With r²SCAN+rVV10, we obtain for W(CO)$_6$/MgO(100), clean surface (coverage 0.71 × 10¹⁴ cm⁻², molecular state) a length of the shortest adsorbate-to-surface W-Mg bond of 3.40 Å, a length of the shortest adsorbate-to-surface O-Mg bond of 2.10 Å, a length of the shortest adsorbate-to-surface C-O bond of 1.41 Å, a largest W-C bond length change, adsorbed minus free molecule of 0.227 Å and a largest C-O bond length change, adsorbed minus free molecule of 0.096 Å.